{"compound": "Ag2 In3 Mg3 Ni1", "space_group": "#189", "method": "DFT-r2SCAN", "stiffness coefficient c11 [GPa]": 124, "stiffness coefficient c12 [GPa]": 58.6, "stiffness coefficient c13 [GPa]": 51.8, "stiffness coefficient c33 [GPa]": 87.4, "stiffness coefficient c44 [GPa]": 30.5}